Simulation summary

Formula; Space group; System; Method; Result
tetragonal MnRh₅Cu₂; I4/mmm, no. 139; -; AM05; "DOS within ~0.4 eV of E_F 1.166 states/eV per atom; electron spin polarization in an energy window around E_F 22.99 %; largest local magnetic moment (spin contribution) 2.692 Bohr magnetons"
Sr7Ca3; P-1; -; r2SCAN; DOS within ~0.4 eV of E_F 1.165 states/eV per atom
monoclinic TaSe₃; P2₁/m, no. 11; -; HSE12s; DOS within ~0.4 eV of E_F 0.130 states/eV per atom
tetragonal SrMgRh₂Ge₂; P4mm, no. 99; Ge-site As (site 1 of 2), on 1 of 8 sublattice sites; r²SCAN+SOC; DOS within ~0.4 eV of E_F 0.385 states/eV per atom
ThCr2Si2-type BaRu₂As₂; -; -; r2SCAN; DOS within ~0.4 eV of E_F 0.373 states/eV per atom
hexagonal ordered Sn₀.₅Ge₀.₂₅Si₀.₂₅; P6₃mc, no. 186; -; mBEEF; DOS within ~0.4 eV of E_F 0.198 states/eV per atom
orthorhombic Sr₃PdP₄; Immm, no. 71; Sr-site Ca (8-fold site), on 1 of 12 sublattice sites; LDA; DOS within ~0.4 eV of E_F 0.322 states/eV per atom
Co2AlSi2; P-3m1; As substituting for Al, 1 in 6; r²SCAN+SOC; DOS within ~0.4 eV of E_F 0.255 states/eV per atom
monoclinic Hf₃TaS₄Se₄; Cm, no. 8; neutral vacancy on the Se sublattice (site 4 of 4), 24-atom host supercell; TPSS; DOS within ~0.4 eV of E_F 0.453 states/eV per atom
rhombohedral Ta₂Nb₂V₃C₇; R3̄m, no. 166; C-site Si (next to 6 V), 14.3% Si-doped; r²SCAN+SOC; DOS within ~0.4 eV of E_F 0.551 states/eV per atom
Ta4InC2As; P-6m2; neutral In-on-As antisite, 32-atom cell; r²SCAN+SOC; DOS within ~0.4 eV of E_F 0.344 states/eV per atom
monoclinic CoGa₂; P2₁/m, no. 11; -; r²SCAN+SOC; DOS within ~0.4 eV of E_F 0.377 states/eV per atom
ScNi9Ge2; P4/mmm; Sn substituting for Ge, 1 in 8; LDA; DOS within ~0.4 eV of E_F 0.823 states/eV per atom
hexagonal La₂RuCo₃; P6₃/mmc, no. 194; -; vdW-DF2; DOS within ~0.4 eV of E_F 1.580 states/eV per atom
tetragonal Ca₂MgAu₄Ga₃; P4̄m2, no. 115; neutral vacancy on the Au sublattice (site 3 of 3), 30-atom host supercell; HSE06; DOS within ~0.4 eV of E_F 0.372 states/eV per atom
tetragonal La₅Ag₂In; I4/mcm, no. 140; neutral Ag-on-La antisite defect (14-fold site), 32-atom host supercell; LDA; DOS within ~0.4 eV of E_F 1.264 states/eV per atom